[BEEF-vdW + harmonic transition-state theory on rescaled rev-vdW-DF2 geometries and vibrations] diffusion of subsurface C toward the Ti(0001) surface, 1.9 at./nm² of C, subsurface-to-surface migration between the most stable sites, starting depth up to 2.15 Å (remark: the same calculation in rev-vdW-DF2 missed its lab check; magnetic, but relaxed without spin): log10 of the rate constant in s⁻¹ (200 °C) = 4.1, log10 of the rate constant in s⁻¹ (300 °C) = 5.7, log10 of the rate constant in s⁻¹ (400 °C) = 6.9
[transition-state theory on r²SCAN+rVV10] amorphous SrTiO3, reaction Ti-O + NH3 → Ti-NH2 + H-O of one molecule with one Ti-O bond, at one 1.98 Å bond picked for a low transition state and for a low product, with the attacked Ti bonded to 5 O, and the leaving O to 3 Ti and 1 Sr at angles of 96°, 107° and 156° to the bond (remark: not checked against measurements; a learned potential made the glass; other bonds change too; the search is unsure in glasses with a metal; the attacked bond doesn't fully break; no tunnelling or back reaction): log10 of the rate constant in s⁻¹ (once the molecule is beside the bond, 400 °C) = 12.8, log10 of the rate per bond in s⁻¹ (in equilibrium with the gas at 1 bar, 400 °C) = 3.6, log10 of the rate constant in s⁻¹ (once the molecule is beside the bond, 900 °C) = 13.1, log10 of the rate per bond in s⁻¹ (in equilibrium with the gas at 1 bar, 900 °C) = 4.0
[rev-vdW-DF2 + harmonic transition-state theory] outward diffusive transport of H at the mixed Al–Ru termination of RuAl(110), from the preferred subsurface site in the top 2.15 Å to the preferred adsorption site, at 1.3 H atoms per nm², without tunneling (remark: not checked against measurements; almost no barrier, so only a formal rate): log10 of the rate constant in s⁻¹ (200 °C) = 13.0, log10 of the rate constant in s⁻¹ (300 °C) = 13.1, log10 of the rate constant in s⁻¹ (400 °C) = 13.1
[RPBE + harmonic transition-state theory on rescaled rev-vdW-DF2 geometries and vibrations] outward transport of fluorine atoms at the Al₃Ti (110) facet terminated by aluminum, 1.4 F nm⁻², initial state: lowest-energy site 2.15–5 Å deep, final state: lowest-energy site ≤ 2.15 Å deep (remark: not checked against measurements; almost no barrier, so only a formal rate): log10 of the rate constant in s⁻¹ (200 °C) = 12.8, log10 of the rate constant in s⁻¹ (300 °C) = 12.8, log10 of the rate constant in s⁻¹ (400 °C) = 12.8
[RPBE + harmonic transition-state theory on rescaled rev-vdW-DF2 geometries and vibrations] inward diffusion of B at the Si-terminated hexagonal MoSi2(10-11) surface, 1.4 B atoms/nm², from its most stable site on the surface to that up to 2.15 Å deep (remark: not checked against measurements): log10 of the rate constant in s⁻¹ (200 °C) = 0.3, log10 of the rate constant in s⁻¹ (300 °C) = 2.5, log10 of the rate constant in s⁻¹ (400 °C) = 4.1
[transition-state theory on r²SCAN+rVV10] GeSe₂ in the amorphous state, reaction Se-Se + CH3OH → Se-OCH3 + H-Se of one molecule with one Se-Se bond, at one 2.38 Å bond picked for a low transition state, with the attacked Se bonded to 1 Ge and 1 Se, and the leaving Se to 1 Ge and 1 Se at an angle of 96° to the bond (remark: not checked against measurements; a learned potential made the glass; may be several orders of magnitude too high; a higher saddle may lie on the way; no tunnelling or back reaction): log10 of the rate constant in s⁻¹ (once the molecule is beside the bond, 25 °C) = -20.1
[rev-vdW-DF2 + harmonic transition-state theory] sulfur in-diffusion at the stepped Rh(211) surface, 1.4 sulfur atoms nm⁻², surface to subsurface (depth ≤ 2.15 Å), most stable site in each region (remark: not checked against measurements; rough, as the saddle is mainly a motion of other atoms; the saddle leads to a state with a displaced host atom): log10 of the rate constant in s⁻¹ (200 °C) = -18.6, log10 of the rate constant in s⁻¹ (300 °C) = -13.2, log10 of the rate constant in s⁻¹ (400 °C) = -9.4
[BEEF-vdW + harmonic transition-state theory on rescaled rev-vdW-DF2 geometries and vibrations] inward diffusion of B at the Cu(110) surface, 1.8 B atoms/nm², from its most stable site on the surface to that up to 2.15 Å deep (remark: not checked against measurements; the saddle leads to a state with a displaced host atom): log10 of the rate constant in s⁻¹ (200 °C) = 10.5, log10 of the rate constant in s⁻¹ (300 °C) = 10.9, log10 of the rate constant in s⁻¹ (400 °C) = 11.2
[r²SCAN+rVV10 + harmonic transition-state theory on rescaled rev-vdW-DF2 geometries and vibrations] migration of the H atom deeper into Mo at its (111) surface, inward hop of the weakest-bound H (15.5 nm⁻², 8/cell) from the most stable site at depth ≤2.15 Å to the most stable site at depth 2.15–4.3 Å, other adatoms remaining on the surface, no tunneling (remark: not checked against measurements; the saddle leads to a state with another adatom moved): log10 of the rate constant in s⁻¹ (200 °C) = 9.5, log10 of the rate constant in s⁻¹ (300 °C) = 10.2, log10 of the rate constant in s⁻¹ (400 °C) = 10.6
[transition-state theory on r²SCAN+rVV10] amorphous InGaZnO4, reaction Zn-O + H2 → Zn-H + H-O of one molecule with one Zn-O bond, at one 2.05 Å bond picked for a low transition state, with the attacked Zn bonded to 4 O, and the leaving O to 2 Ga and 2 Zn at angles of 99°, 113° and 126° to the bond (remark: not checked against measurements; a learned potential made the glass; other bonds change too; the search is unsure in glasses with a metal; reducing the cations instead may be far more favourable; no tunnelling or back reaction): log10 of the rate constant in s⁻¹ (once the molecule is beside the bond, 400 °C) = 5.4, log10 of the rate per bond in s⁻¹ (in equilibrium with the gas at 1 bar, 400 °C) = 0.1, log10 of the rate constant in s⁻¹ (once the molecule is beside the bond, 900 °C) = 8.1, log10 of the rate per bond in s⁻¹ (in equilibrium with the gas at 1 bar, 900 °C) = 2.9
[BEEF-vdW + harmonic transition-state theory on rescaled rev-vdW-DF2 geometries and vibrations] outward transport of hydrogen atoms at the PtSi (011) facet terminated by silicon, axes b < a < c, the most weakly bound atom of an adsorbed layer of 10.1 H atoms/nm² (8 per cell), with the others left on the surface, from its most stable site 2.37 to 4.73 Å deep to that up to 2.37 Å deep, no tunneling (remark: not checked against measurements): log10 of the rate constant in s⁻¹ (200 °C) = 10.4, log10 of the rate constant in s⁻¹ (300 °C) = 10.8, log10 of the rate constant in s⁻¹ (400 °C) = 11.1
[RPBE + harmonic transition-state theory on rescaled rev-vdW-DF2 geometries and vibrations] outward diffusive transport of F at the mixed Al–Rh termination of RhAl(110), the most weakly bound atom of an adsorbed layer of 10.6 F atoms/nm² (8 per cell), with the others left on the surface, from its most stable site 2.15 to 4.3 Å deep to that on the surface (remark: not checked against measurements; the layer reconstructs the surface, and other reconstructions may be lower; metastable, as a structure with a displaced host atom lies over 1 eV lower): log10 of the rate constant in s⁻¹ (200 °C) = 10.9, log10 of the rate constant in s⁻¹ (300 °C) = 11.2, log10 of the rate constant in s⁻¹ (400 °C) = 11.4